Calculated properties

| crystal | space group | system | theory | remark | γ_surf [J m⁻²] |
|---|---|---|---|---|---|
| AlB2P2As(100) surface | I-4m2 | 6.9 Å thick layer | HSE06 | doubtful: it includes the strain energy of another functional's geometry | 1.22 |